Calculated properties

[r2SCAN+rVV10] RuLiO3 (001) surface [P21/m, no. 11], 21.3 Å film: surface energy γ = 1.08 J/m2
[DFT-r2SCAN] manganese diantimonide (001) surface [Pa-3, no. 205], 6.5 Å film (remark: doubtful): surface energy γ = 0.38 J/m2
[DFT-PBEsol] Mo4Nb5 (110) surface [I4/mmm, no. 139], 13.6 Å film: surface energy γ = 2.71 J/m2
[PET-OMAD-S (machine-learned potential)] Rb5H3Cl2 (100) surface [C2/m, no. 12], 6.2 Å film: surface energy γ = 0.29 J/m2
[HSEsol] TaMg2N3 (110) surface [C2/c, no. 15], 9.9 Å film (remark: doubtful: it includes the strain energy of another functional's geometry): surface energy γ = 1.60 J/m2
[PET-OMAD-S (machine-learned potential)] PtCaGe (100) surface [Imm2, no. 44], 4.3 Å film: surface energy γ = 1.01 J/m2
[DFT-PBEsol] Cu2Pd6Ge (100) surface [C2/m, no. 12], 8.0 Å film: surface energy γ = 1.81 J/m2
[DFT-PBEsol] GaAg2PdY4 (10-10) surface [R-3m, no. 166], 4.3 Å film: surface energy γ = 1.26 J/m2
[DFT-r2SCAN] PbSn2Se2Te [P3m1], (11-20) surface, 8.6 Å film: surface energy γ = 0.19 J/m2
[SevenNet-l3i5 (machine-learned potential)] TaV5W6 [Immm], (001) surface, 13.0 Å film: surface energy γ = 3.35 J/m2
[PET-OMAD-S (machine-learned potential)] BaPb3 [R-3m], (0001) surface, 5.7 Å film: surface energy γ = 0.30 J/m2
[HSE03] AlAu2 (110) surface [Fm-3m, no. 225], 8.5 Å film (remark: doubtful: it includes the strain energy of another functional's geometry): surface energy γ = 0.84 J/m2
[DFT-r2SCAN] Ga3InLa4 (11-20) surface [R-3m, no. 166], 8.0 Å film (remark: doubtful: the cell's symmetry or starting geometry may have kept it from a lower structure): surface energy γ = 0.93 J/m2
[DFT-PBEsol] Hf4AuZnC2 [P-6m2], (11-20) surface, 6.5 Å film: surface energy γ = 2.12 J/m2
[DFT-HSE06] GaFeCsF6 (11-20) surface [P312, no. 149], 10.8 Å film: surface energy γ = 0.31 J/m2
[DFT-PBEsol] Fe3Mn (110) surface [P4/mmm, no. 123], 7.8 Å film: surface energy γ = 3.00 J/m2
[HSEsol] CoMoTiHf (110) surface [F-43m, no. 216], 8.8 Å film (remark: doubtful: it includes the strain energy of another functional's geometry): surface energy γ = 2.73 J/m2
[DFT-r2SCAN] Ag2AsS3 (010) surface [Imm2, no. 44], 22.8 Å film (remark: doubtful): surface energy γ = 0.27 J/m2
[DFT-HSE06] NbHf3VC5 (010) surface [Imm2, no. 44], 9.0 Å film (remark: doubtful: it includes the strain energy of another functional's geometry): surface energy γ = 1.52 J/m2
[DFT-r2SCAN] PtIrZr4 (101) surface [P4/mcc, no. 124], 8.4 Å film: surface energy γ = 1.83 J/m2
[DFT (LDA)] AlAg6 (0001) surface [R-3, no. 148], 7.0 Å film (remark: doubtful: it includes the strain energy of another functional's geometry): surface energy γ = 1.33 J/m2
[DFT-HSE06] Sn2Pb3S3Se2 (110) surface [I4mm, no. 107], 11.8 Å film: surface energy γ = 0.04 J/m2
[DFT-PBEsol] Ru4VZr5 (110) surface [P4/mmm, no. 123], 4.6 Å film (remark: not the ground state; doubtful): surface energy γ = 2.01 J/m2
[DFT-PBEsol] Hg3Cd2S3Se2 (010) surface [Imm2, no. 44], 8.5 Å film: surface energy γ = 0.26 J/m2